Computed values

With r2SCAN, we obtain for the metal with the most spin at an O vacancy holding one H (charge 0; with one electron trapped on metals) in non-crystalline In–Ga–Zn oxide with [In]:[Ga]:[Zn] = 2:3:1 (remark: not checked against measurements; a learned potential made the glass; this method's Ga and In couplings were 30 to 70% too small in two measured radicals; the isotropic part lacks core polarization; such forms are almost never the stable ones; some sites may ionize in a larger cell; some sites aren't minima in HSE06) an isotropic ¹¹⁵In hyperfine coupling (mean over 9 sites where that is In) of 3851 MHz, an isotropic ¹¹⁵In hyperfine coupling (lowest of 9 sites where that is In) of 1650 MHz, an isotropic ¹¹⁵In hyperfine coupling (highest of 9 sites where that is In) of 7667 MHz and a scatter (1σ) of the isotropic ¹¹⁵In hyperfine coupling (over 9 sites where that is In) of 2026 MHz.

With HSE06 on r²SCAN geometries, we obtain for an In atom (neighbours O at 2.07, 2.11, 2.12, 2.15 and 2.17 Å; nearest metal In at 3.24 Å; 4.57 Å from the defect) at an O vacancy holding one H (charge 0; as H on metal; the missing O was bonded to 2 In, 1 Ga and 1 Zn; nearest metals Zn at 1.7 Å, Ga at 1.9 Å, In at 2.3 Å, In at 2.6 Å and In at 3.9 Å) in low-density amorphous InGaZnO₄ (5.24 g/cm³) (remark: not checked against measurements; a learned potential made the glass; this method's Ga and In couplings were 30 to 70% too small in two measured radicals; the isotropic part lacks core polarization; this form is never the stable one in HSE06) an isotropic ¹¹⁵In hyperfine coupling of 79.0 MHz, a principal ¹¹⁵In hyperfine value (smallest in size) of 77.0 MHz, a principal ¹¹⁵In hyperfine value (middle in size) of 77.0 MHz and a principal ¹¹⁵In hyperfine value (largest in size) of 83.0 MHz.